{"compound": "Bi4S2SeTe3", "space_group": "Pm", "method": "r2SCAN+D3(BJ)", "formation energy per atom [eV per atom]": -0.37}
{"compound": "Co7Ge6Hf4", "space_group": "Im-3m", "system": "Ir substituting for Co (6-fold site), 1 in 14", "method": "mBEEF", "remark": "doubtful: it includes the strain energy of another functional's geometry", "ΔE_sub [eV]": -0.97}
{"compound": "BiSbTe3", "space_group": "P2_1/m", "system": "two-dimensional structure, 1 layer", "method": "r2SCAN+D4", "conduction band minimum below the vacuum level [eV]": 4.24}
{"compound": "Mo2SeTe3", "system": "neutral Mo on the Se site in a sheet, 36-atom cell, from the pure elements", "method": "LDA", "remark": "doubtful: it includes the strain energy of another functional's geometry", "defect formation energy [eV]": 4.76}
{"compound": "Al3As3InP", "space_group": "P3m1", "method": "M08-SO", "theoretical largest spacing between adjacent energy levels near the Fermi level [eV]": 3.628, "theoretical occupied-unoccupied gap [eV]": 3.628}
{"compound": "Ag5La4Pd2 (100)", "space_group": "P2/m", "system": "7.4 Å film", "method": "HSE06", "theoretical electronic band gap [eV]": 0.00}
{"compound": "Au (0001)", "space_group": "R-3m", "system": "7.1 Å film", "expt.": "bulk Au (phase not stated): band gap = 0 eV (a metal, no gap)", "method": "HSE06", "theoretical electronic band gap [eV]": 0.00}
{"compound": "NiSiZr (11-20)", "space_group": "P6_3mc", "system": "8.0 Å film", "method": "PBEsol", "specific surface energy [J m⁻²]": 2.50}
{"compound": "Y2Ge3N4O3", "system": "(100) film, about 8 Å thick (on the ordered crystal's own axes), with P for the outermost N", "method": "HSE06", "conduction band minimum below the vacuum level [eV]": 5.04}
{"compound": "AsBi2Ga5InSb3", "space_group": "Pmm2", "method": "BEEF-vdW", "remark": "doubtful: it includes the strain energy of another functional's geometry", "formation energy per atom [eV per atom]": -0.09}
{"compound": "AlAs2In6Sb5", "space_group": "Cm", "system": "neutral In vacancy defect (site 5 of 6), 42-atom cell, from the pure elements", "method": "r2SCAN+D3(BJ)", "remark": "doubtful: it includes the strain energy of another functional's geometry", "defect formation energy [eV]": 3.10}
{"compound": "Co8Mn", "space_group": "I4/mmm", "method": "vdW-DF2", "N(E) within ~0.2 eV of E_F [states/eV per atom]": 1.270, "near-E_F spin polarization [%]": -43.84, "largest local magnetic moment (spin contribution) [μ_B]": 2.868}